[r2SCAN meta-GGA] Cd3MgS2Te2 (Cm, #8): bulk modulus = 48 GPa
[r2SCAN meta-GGA] MnHf2Ba3O9 (P-3m1, #164): largest spin moment on one atom = 2.664 μB
[TM] TiSiO4 (P-421m, #113): electron effective mass = 1.95 m_e
[DFT-LDA] AgRbO2(100) slab (Cmcm, #63), 9.3 Å film: electron affinity = 3.4 eV
[r²SCAN+rVV10] CrB-type YGe(100) slab (Cmcm, #63), 8.5 Å film (remark: doubtful: it includes the strain energy of another functional's geometry): surface energy = 1.8 J/m2
[DFT (PBEsol)] Nb9TaZr (Cm, #8): volume = 18 Å³/atom
[r2SCAN meta-GGA] InCuS2(11-20) slab (R3m, #160), 7.8 Å film: ionization potential = 4.9 eV [experiment: InCuS2 (I-42d): ionisation energy 5.05 eV]
[r2SCAN meta-GGA] Al5P2As2Sb(11-20) slab (R3m, #160), 8.0 Å film: surface energy = 0.8 J/m2
[HSE06 hybrid DFT] AlPtCa (Pbcm, #57): density of states within about 0.4 eV of the Fermi level = 0.353 states/eV per atom
[r2SCAN meta-GGA] GaPt3Sc4(11-20) slab (R-3m, #166), 6.9 Å film: surface energy = 1.3 J/m2
[r2SCAN meta-GGA] SnBi12O20 (I23, #197), P_O center (3-fold site), 1 in 20: lattice constant a = 10.42 Å, mean distance from the doped site to its 3 nearest neighbours = 2.726 Å, change in volume per atom = 4.294 %
[DFT (PBEsol)] In4KRb3Sb4H4 (R3m, #160): electron effective mass = 0.07 m_e